Calculated properties

crystal  space group  system  theory  remark  result
BaCd2Al  Cmcm, orthorhombic  on the lattice of BaZn2Al  DFT (LDA)  -  near-Fermi-level density of states (DOS, window half-width ≈ 0.2 eV) 0.475 states/eV per atom
Ta3Ir2PdGaAlIn  Pm  +1.5% uniaxial strain along [001]  DFT-PBEsol  -  near-Fermi-level density of states (DOS, window half-width ≈ 0.2 eV) 0.447 states/eV per atom; E_strain 2.236 meV per atom; uniaxial stress σ (positive in tension) 3.168 GPa
RuRhCo4  C2/m, monoclinic  -  PBEsol+SOC  -  near-Fermi-level density of states (DOS, window half-width ≈ 0.2 eV) 1.499 states/eV per atom; maximum local spin moment 1.874 Bohr magnetons; maximum on-site orbital magnetic moment (absolute value) 0.104 Bohr magnetons
Hf3Ir2PdGaAl2  Amm2  -  DFT-r2SCAN  -  near-Fermi-level density of states (DOS, window half-width ≈ 0.2 eV) 0.396 states/eV per atom
SnIn2GeP4  Fmm2  +3% biaxial strain in the (001) plane, other dimensions held  DFT (LDA)  -  near-Fermi-level density of states (DOS, window half-width ≈ 0.2 eV) 0.136 states/eV per atom
IrCu6  R-3m  -  DFT-r2SCAN  -  near-Fermi-level density of states (DOS, window half-width ≈ 0.2 eV) 0.380 states/eV per atom
Au2AgSn4  R-3m, rhombohedral  at 3 GPa  DFT (LDA)  -  near-Fermi-level density of states (DOS, window half-width ≈ 0.2 eV) 0.394 states/eV per atom
Y5LiIn4  P4/mmm, tetragonal  at 3 GPa  DFT-r2SCAN  -  near-Fermi-level density of states (DOS, window half-width ≈ 0.2 eV) 0.596 states/eV per atom
Nb2Mo5  C2/m, monoclinic  -  DFT-HSE06  -  near-Fermi-level density of states (DOS, window half-width ≈ 0.2 eV) 0.403 states/eV per atom; isotropic shear modulus μ (Hill approximation) 113.1 GPa; Young's modulus (Voigt–Reuss–Hill average) 296.2 GPa; Poisson's ratio from the Hill-averaged bulk and shear moduli 0.309; longitudinal wave speed cL in a polycrystal 6.443 km s⁻¹; shear sound speed (polycrystalline) 3.385 km s⁻¹
Ag2CuIn  P4/mmm, tetragonal  -  PBEsol+SOC  -  near-Fermi-level density of states (DOS, window half-width ≈ 0.2 eV) 0.294 states/eV per atom
Y2AuCu  Pmc21  -  HSEsol  -  near-Fermi-level density of states (DOS, window half-width ≈ 0.2 eV) 0.503 states/eV per atom
LaTeSe2O  P4/nmm  +2.25% biaxial strain in the (001) plane, other dimensions held  r2SCAN+rVV10  -  near-Fermi-level density of states (DOS, window half-width ≈ 0.2 eV) 0.167 states/eV per atom
CrAu3  Pm-3m  -  optB86b-vdW+SOC  -  near-Fermi-level density of states (DOS, window half-width ≈ 0.2 eV) 0.488 states/eV per atom; maximum local spin moment 3.675 Bohr magnetons; maximum on-site orbital magnetic moment (absolute value) 0.036 Bohr magnetons
TaAu8  I4/mmm, tetragonal  -  LAK  -  near-Fermi-level density of states (DOS, window half-width ≈ 0.2 eV) 0.369 states/eV per atom
ScHfGa  P4/nmm, tetragonal  -  DFT-PBEsol  -  near-Fermi-level density of states (DOS, window half-width ≈ 0.2 eV) 0.792 states/eV per atom
Ca2Ni4AgSb3  P-4m2, tetragonal  -  DFT (LDA)  -  near-Fermi-level density of states (DOS, window half-width ≈ 0.2 eV) 0.548 states/eV per atom
ordered TaW0.5Mo2.5  I4/mmm, tetragonal  -  WC  -  near-Fermi-level density of states (DOS, window half-width ≈ 0.2 eV) 0.502 states/eV per atom
Zn4Ag3  I4/mmm, tetragonal  -  DFT-r2SCAN  -  near-Fermi-level density of states (DOS, window half-width ≈ 0.2 eV) 0.215 states/eV per atom
MoCr2Ge  Ama2, orthorhombic  -2% biaxial strain in the (010) plane  vdW-DF2  -  near-Fermi-level density of states (DOS, window half-width ≈ 0.2 eV) 0.692 states/eV per atom
Y2AuPd3  P4mm, tetragonal  +1.5% uniaxial strain along [100], other dimensions held  DFT-HSE06  doubtful  near-Fermi-level density of states (DOS, window half-width ≈ 0.2 eV) 0.313 states/eV per atom
Co2Cu4Al  C2/m, monoclinic  -3% biaxial strain in the (001) plane  DFT-r2SCAN  -  near-Fermi-level density of states (DOS, window half-width ≈ 0.2 eV) 0.629 states/eV per atom; spin polarisation near the Fermi level -53.07 %; maximum local spin moment 1.495 Bohr magnetons
CaLaIrZn  Amm2, orthorhombic  -0.75% uniaxial strain along [001]  r2SCAN+SOC  -  near-Fermi-level density of states (DOS, window half-width ≈ 0.2 eV) 0.631 states/eV per atom; ⟨vF⟩ 3.576 10⁵ m/s
LaRhAl4Si2  P4/mmm, tetragonal  -  vdW-DF3-opt1  -  near-Fermi-level density of states (DOS, window half-width ≈ 0.2 eV) 0.303 states/eV per atom
Sc3NiZn2  P-3m1, trigonal  -  SCAN  -  near-Fermi-level density of states (DOS, window half-width ≈ 0.2 eV) 0.636 states/eV per atom